First-principles data

We ran DFT-LDA on CrAu3 (space group Pm-3m) ((001) in-plane biaxial strain of -1%) and found that its strain-induced change in total energy is 1.102 meV atom⁻¹ and its average of the two in-plane principal stresses (tension taken as positive) is -1.052 GPa.
We ran r2SCAN meta-GGA on LuZnPO (space group R-3m) (under uniaxial strain of -2.4% in the [0001] direction) and found that its strain-induced change in total energy is 5.464 meV atom⁻¹ and its tension-positive uniaxial stress is -4.509 GPa.
We ran r2SCAN meta-GGA on Ca2MgPt4Ge3 (space group P-4m2) ((110) in-plane biaxial strain of -3%) (remark: doubtful) and found that its strain-induced change in total energy is 1.195 meV atom⁻¹.
When niobium arsenide (space group I41md) (sheared by +1.5% between the [100] and [001] axes) is calculated with r2SCAN meta-GGA, the strain-induced change in total energy is 0.970 meV atom⁻¹ and the shear component of the stress tensor is 1.176 GPa.
When Nb3B4 (space group Immm) (+2% biaxial strain in the (100) plane, other dimensions held) is calculated with PET-OMat-S (machine-learned potential), the strain-induced change in total energy is 15.43 meV atom⁻¹ and the average of the two in-plane principal stresses (tension taken as positive) is 11.22 GPa.
When Co4Ni (space group Immm) (+1.6% equibiaxial strain in (100), other strain components zero) is calculated with EAM (force field), the strain-induced change in total energy is 9.195 meV atom⁻¹ and the average of the two in-plane principal stresses (tension taken as positive) is 7.824 GPa.
We ran MACE-MPA-0+D3(BJ) (machine-learned potential) on In5Ga3Se7S (space group P3m1) ((0001) in-plane biaxial strain of +0.8%) and found that its strain-induced change in total energy is 1.050 meV atom⁻¹ and its average of the two in-plane principal stresses (tension taken as positive) is 0.744 GPa.
When Mg2Sc6O (space group Fm-3m) ((110) in-plane biaxial strain of -4.5%) is calculated with PET-OMat-S (machine-learned potential), the strain-induced change in total energy is 35.24 meV atom⁻¹ and the average of the two in-plane principal stresses (tension taken as positive) is -6.070 GPa.
When Ag5F4I (space group I4/m) (+2.25% equibiaxial strain in (001), other strain components zero) is calculated with PET-MAD-S 1.6 (machine-learned potential), the strain-induced change in total energy is 7.547 meV atom⁻¹ and the average of the two in-plane principal stresses (tension taken as positive) is 2.931 GPa.
We ran PET-OMAD-S (machine-learned potential) on WNi2Si3 (space group Pmc21) (+1.5% equibiaxial strain in (100), other strain components zero) and found that its strain-induced change in total energy is 6.475 meV atom⁻¹ and its average of the two in-plane principal stresses (tension taken as positive) is 5.318 GPa.
When C4H6AuF6N2P (space group Pa-3) (under uniaxial strain of +2% in the [110] direction) is calculated with r2SCAN+D3(BJ) (remark: doubtful: the cells may differ in a second way, such as a distortion that only some of them made, so their differences needn't come from the stated change), the strain-induced change in total energy is -0.478 meV atom⁻¹.
We ran SevenNet-0 (machine-learned potential) on TiO2(B) (space group C2/m) (+6.75% shear strain between [001] and [010]) and found that its strain-induced change in total energy is 8.731 meV atom⁻¹ and its shear component of the stress tensor is 3.432 GPa.